First-principles data

We ran transition-state theory on HSE06-D3(BJ)//r2SCAN+rVV10 on the reaction O-H* + HfCp(OMe)3 → O-Hf(C5H5)(OMe)2* + MeOH (HfCp(OMe)3 = (cyclopentadienyl)trimethoxohafnium) at a full inhibitor layer of (dimethylamino)trimethylsilane (bound by SiMe3(NMe2) + H* → SiC3H9* + C2H7N; 2.8 per nm²) on amorphous SiO₂ with 4.1 OH/nm² (at a gas pressure of 10 Pa, in a 1.45 nm² simulation cell) (remark: not checked against measurements; one patch of a glass that a learned potential made; the slab has a lower form; with estimated vibrations) and found that its common logarithm of the net per-site reaction rate in s⁻¹ at 150 °C, competition from other reactions ignored is -16.6, its common logarithm of the net per-site reaction rate in s⁻¹ at 250 °C, competition from other reactions ignored is -14.8 and its common logarithm of the net per-site reaction rate in s⁻¹ at 350 °C, competition from other reactions ignored is -13.6.